Calculated properties

Within rev-vdW-DF2, the (321) surface of molybdenum covered with adsorbed ethylbenzene (1.11 nm² cell, PhEt: ethylbenzene) (remark: not checked against measurements) is found to have a ΔE_ads per adsorbate (mean, 0.9 nm^-2, negative = exothermic) of -2.59 eV, a ΔE_ads per adsorbate (mean, 1.8 nm^-2, negative = exothermic) of -2.56 eV, a ΔE_ads per adsorbate (mean, 2.7 nm^-2, negative = exothermic) of -1.93 eV and a ΔE_ads per adsorbate (mean, 3.6 nm^-2, negative = exothermic) of -1.41 eV.
gaseous Ta(NEt2)2⁺ (rearranged, cation of: bis(diethylamido)tantalum) was studied in ωB97M-V//ωB97X-D3(BJ) (remark: a ground state's spin is unsure; spin-contaminated), where its multiplicity of the most stable spin state equals 1.
Within rev-vdW-DF2, a coherent epitaxial Co layer on the clean WC(0001) surface with W as the outermost substrate layer (remark: the same calculation in r2SCAN+rVV10 missed its lab check on wetting) is found to have a formation energy per atom of monolayer 1 relative to the unstrained bulk metal (negative = wetting) of 0.02 eV, a formation energy per atom of monolayer 2 relative to the unstrained bulk metal of 0.44 eV, a formation energy per atom of monolayer 3 relative to the unstrained bulk metal of 0.43 eV, a Δγ for the first monolayer, bulk-metal reference of 0.05 J/m2 and a binding energy per atom of the first monolayer relative to free atoms (positive = bound) of 5.15 eV.
Within r2SCAN on r2SCAN+rVV10 geometries, a C atom (bonded to H, 2 C and Mg; one of 5 alike) of intact adsorbed MgCp2 on surface-hydroxylated m-HfO2(-111) (2.3 OH_t and 2.3 OH_br per nm²) (adsorbed at a surface density of 0.76 × 10¹⁴ per cm²) (remark: partly dissociated, with a bond stretched by over 18%) is found to have a net Bader charge of the carbon atom in the ground state of -0.26 e, a Bader charge of C with the core hole (hole charge included) of -1.32 e, an adsorbate's uptake of Bader electrons in response to core ionisation (overstates the charge transfer) of 0.17 and a full span of initial-state C 1s XPS shifts within the set of like atoms (highest − lowest) of 0.15 eV.
Within r2SCAN with spin–orbit coupling, LiZrSe2 (P-3m1) (structure optimized with r2SCAN) (remark: the lattice has imaginary phonons at 295 K in one or more functionals) is found to have a ⟨vF⟩ of 5.78 ×10⁵ m/s.
Within HSE06, interstitial O near the interface of SiO2 on Si(001) under 1.5% biaxial compression (6.0 Å into the amorphous SiO2 from interface 1, bonded to 2 Si at charge 0, bonded to 2 Si at charge -2) (remark: one site in one model) is found to have a total spin moment in charge state -1 of 1 μ_B, a length of the shortest bond formed by the O atom, with Si, charge state -1 of 1.663 Å, a partial charge of the oxygen atom from intrinsic atomic orbitals, charge state -1 of -0.57 e and a largest Hirshfeld atomic magnetic moment, on O, in charge state -1 of 0.84 μ_B.
Within HSE06 on r2SCAN+rVV10 geometries, a vacuum-separated ZrO2 (110) slab containing 2 cation planes and constructed from the tetragonal structure (space group P42/nmc) (hkl for a 3.6 × 3.6 × 5.2 Å cell, adsorbate-free, in-plane cell optimized, symmetry enforced, areas quoted as cleaved) (remark: not checked against measurements) is found to have a bulk energy of the parent phase with respect to monoclinic P21/c bulk of 95.3 meV per cation.
Within a collision-limit estimate on r2SCAN-D4//PBE0-D3(BJ), the gas-phase reaction SeH(SiMe3) → SeH + SiMe3 (remark: not checked against measurements) is found to have an upper-limit estimate of log10(k∞ / s⁻¹) at T = 200 °C of -19.4, an upper-limit estimate of log10(k∞ / s⁻¹) at T = 300 °C of -13.0 and an upper-limit estimate of log10(k∞ / s⁻¹) at T = 400 °C of -8.6.